## Pt₃W [P6₃/mmc], (101̄0) face, 9.5 Å thin film
LDA results
remark: doubtful: it includes the strain energy of another functional's geometry
surface energy γ: 2.48 J/m²

## AlCrTi₄C₂ [P6̄m2], (112̄0) face, 4.5 Å thin film
PBEsol results
surface energy γ: 2.53 J/m²

## NbCo2 [P63/mmc], (10-10) surface, 12.2 Å film
HSE06 results
remark: doubtful: it includes the strain energy of another functional's geometry
surface energy γ: 2.44 J/m²

## Zn₃YMg₃ [P6₃/m], (0001) face, 9.1 Å thin film
PBEsol results
surface energy γ: 0.94 J/m²

## TaTiO₄ [P2₁/c], (001) face, 10.1 Å thin film
MACE-MPA-0 (machine-learned potential) results
surface energy γ: 0.80 J/m²

## AlCuNiZr [P6̄m2], (112̄0) face, 4.1 Å thin film
HSE06 results
remark: doubtful: it includes the strain energy of another functional's geometry
surface energy γ: 1.90 J/m²

## HfAs [Cmcm], (001) surface, 17.5 Å film
PBEsol results
surface energy γ: 1.96 J/m²

## BeGeSb₂ [I4̄2d], (110) face, 4.1 Å thin film
r2SCAN results
surface energy γ: 0.63 J/m²

## Al₃ZnSr₂ [Cm], (010) face, 11.7 Å thin film
vdW-DF-cx results
remark: doubtful: it includes the strain energy of another functional's geometry
surface energy γ: 1.02 J/m²

## Al₂CoHf [Cmcm], (001) face, 9.9 Å thin film
HSE06 results
remark: doubtful: it includes the strain energy of another functional's geometry
surface energy γ: 2.21 J/m²

## CsC₂N₅ [C2/c], (001) face, 12.0 Å thin film
r2SCAN results
surface energy γ: 0.08 J/m²

## Cr₃Si₄ [I4/mmm], (110) face, 4.3 Å thin film
r2SCAN results
surface energy γ: 1.78 J/m²

## Ga₂Mg₄Sr [Cmmm], (100) face, 11.3 Å thin film
HSE06 results
remark: doubtful: it includes the strain energy of another functional's geometry
surface energy γ: 0.88 J/m²

## Co₂Mn [Cmcm], (001) face, 5.8 Å thin film
MEAM (force field) results
surface energy γ: 1.72 J/m²

## In₃RuY₂ [P6₃/mmc], (101̄0) face, 10.0 Å thin film
r2SCAN results
surface energy γ: 1.04 J/m²

## CaZnGa3 [I4mm], (100) surface, 6.2 Å film
HSE06 results
remark: doubtful: it includes the strain energy of another functional's geometry
surface energy γ: 0.87 J/m²